magnesium cadmium mercury selenide (MgCdHgSe₃) (#156), neutral mercury on the magnesium site (HgMg), 24-atom cell
functional: DFT-r2SCAN
average outward relaxation of the first-neighbor shell around the defect: 0.095 Å
maximum change in position of a host atom: 0.133 Å

SnSi₄Ge₅ (#8)
functional: DFT-r2SCAN
remark: doubtful: the k-points may have missed a band edge, or a crossing of bands
calculated maximum bandgap in the neighbourhood of the Fermi energy: 0.583 eV
calculated energy gap between occupied and unoccupied states: 0.583 eV

HfSnS3Se (P3m1), Br substituting for S (site 2 of 3), 1 in 12
functional: DFT-PBEsol
remark: doubtful: it includes the strain energy of another functional's geometry
ΔE_sub: 0.1 eV

Cd₂Zn₂SeS₃ (#42)
functional: GLLB-SC
hole effective mass (harmonic mean over directions): 0.363 mₑ

copper silver bromide (CuAgBr₂) (#160), (112̄0) surface plane, 8.1 Å film
functional: RPBE
E_vac − E_VBM: 5.3 eV

wurtzite GaAs (#186)
functional: DFT-PBE
calculated lowest direct bandgap: 0.503 eV
observed: GaAs (F-43m): band gap = 1.42 eV (300 K, bulk)

tantalum niobium molybdenum selenide (TaNbMo₂Se₈), 2D sheet
functional: DFT-PBE
E_mix (reference: NbMoSe₄ and TaMoSe₄ sheets of the same type): -0.662 meV per atom

hafnium titanium oxide (HfTiO₄) (#12), (001) surface plane, 19.4 Å film
functional: DFT-r2SCAN
EA: 3.4 eV

niobium vanadium oxide (NbVO₅) (#9), nitrogen substituting for oxygen (N_{O}) (site 3 of 5), 3.33% N
functional: PBE+U
total magnetic moment per cell: 1 μ_B
maximum atom-resolved spin moment: 0.655 μ_B

mercury zinc sulfide (HgZnS₂) (#160), (112̄0) surface plane, 7.9 Å film
functional: Stillinger-Weber (force field)
surface formation energy: 0.9 J m-2

AgLiCl2 (R-3m), (10-10) surface, 6.5 Å film
functional: DFT-r2SCAN
remark: doubtful: it includes the strain energy of another functional's geometry
surface formation energy: 0.4 J m-2

magnesium cadmium zinc selenide (MgCd₂ZnSe₄) (#82)
functional: PBEsol+U
electron effective mass: 0.11 mₑ